BaCa$_2$Pb$_4$S$_7$ [#12]; r²SCAN+rVV10; mean atomic volume: 26 A^3/atom